Calculated properties

At the DD-r2SCANH with spin-orbit coupling level, RbBr3 (P4/mmm) shows a lowest direct band-to-band transition energy minus band gap in DD-r2SCANH of 0.02 eV.
According to DD-r2SCANH, Ca4Li2Si2O9 (I-42m) has a lowest direct band-to-band transition energy minus band gap in DD-r2SCANH of 0.00 eV.
At the DD-r2SCANH with spin-orbit coupling level, HgSiO3 (R-3) shows a lowest direct band-to-band transition energy minus band gap in DD-r2SCANH of 0.11 eV.
According to DD-r2SCANH with spin-orbit coupling, WKO2N (P4mm) has a lowest direct band-to-band transition energy minus band gap in DD-r2SCANH of 0.18 eV.
According to DD-r2SCANH with spin-orbit coupling, GaNaGeSe4 (I-4) has a lowest direct band-to-band transition energy minus band gap in DD-r2SCANH of 0.00 eV.
At the DD-r2SCANH with spin-orbit coupling level, beta-Zn2P2O7 shows a lowest direct band-to-band transition energy minus band gap in DD-r2SCANH of 0.60 eV.
According to DD-r2SCANH with spin-orbit coupling, BaMgC2O6 (R-3) has a lowest direct band-to-band transition energy minus band gap in DD-r2SCANH of 0.02 eV.
According to DD-r2SCANH with spin-orbit coupling, PbBeSiO4 (Cm) has a lowest direct band-to-band transition energy minus band gap in DD-r2SCANH of 0.22 eV.
At the DD-r2SCANH with spin-orbit coupling level, LaCuS2 (P21/c) shows a lowest direct band-to-band transition energy minus band gap in DD-r2SCANH of 0.00 eV.
At the DD-r2SCANH with spin-orbit coupling level, LaB2N3 (P-62m) shows a lowest direct band-to-band transition energy minus band gap in DD-r2SCANH of 0.08 eV.
At the DD-r2SCANH with spin-orbit coupling level, BiCaO2I (I4mm) shows a lowest direct band-to-band transition energy minus band gap in DD-r2SCANH of 0.18 eV.
According to DD-r2SCANH with spin-orbit coupling, Ga4GeS4 (I-4) has a lowest direct band-to-band transition energy minus band gap in DD-r2SCANH of 0.00 eV.
At the DD-r2SCANH with spin-orbit coupling level, GaLiGeSe4 (I-4) shows a lowest direct band-to-band transition energy minus band gap in DD-r2SCANH of 0.15 eV.
According to DD-r2SCANH with spin-orbit coupling, CrRb2O4 (Pnma) has a lowest direct band-to-band transition energy minus band gap in DD-r2SCANH of 0.00 eV.
At the DD-r2SCANH with spin-orbit coupling level, RhLiCs2Br6 (P-3m1) shows a lowest direct band-to-band transition energy minus band gap in DD-r2SCANH of 0.02 eV.
According to DD-r2SCANH with spin-orbit coupling, K2IO6N (R3) has a lowest direct band-to-band transition energy minus band gap in DD-r2SCANH of 0.02 eV.
At the DD-r2SCANH with spin-orbit coupling level, Hg3B2O6 (R-3c) shows a lowest direct band-to-band transition energy minus band gap in DD-r2SCANH of 0.14 eV.
At the DD-r2SCANH with spin-orbit coupling level, ZrAg2Br6 (P-31c) shows a lowest direct band-to-band transition energy minus band gap in DD-r2SCANH of 0.04 eV.
At the DD-r2SCANH with spin-orbit coupling level, PaNaKr2Cl6 (P-3m1) shows a lowest direct band-to-band transition energy minus band gap in DD-r2SCANH of 0.00 eV.
According to DD-r2SCANH with spin-orbit coupling, BiPbO2I (Cmcm) has a lowest direct band-to-band transition energy minus band gap in DD-r2SCANH of 0.27 eV.
According to DD-r2SCANH with spin-orbit coupling, Ca2WO5 (P21/c) has a lowest direct band-to-band transition energy minus band gap in DD-r2SCANH of 0.04 eV.
According to DD-r2SCANH with spin-orbit coupling, RbSrCO3F (P-6m2) has a lowest direct band-to-band transition energy minus band gap in DD-r2SCANH of 0.00 eV.
At the DD-r2SCANH with spin-orbit coupling level, ZrHfBa2O6 (P4/mmm) shows a lowest direct band-to-band transition energy minus band gap in DD-r2SCANH of 0.06 eV.
According to DD-r2SCANH with spin-orbit coupling, PdCs2P2 (Cmcm) has a lowest direct band-to-band transition energy minus band gap in DD-r2SCANH of 0.24 eV.